{"compound": "Mg5Si3", "space_group": "Fmmm, no. 69", "system": "germanium incorporated on the silicon sublattice (Ge_Si) (5-fold site), 1 in 12", "method": "PBEsol", "substitution energy [eV]": -0.21}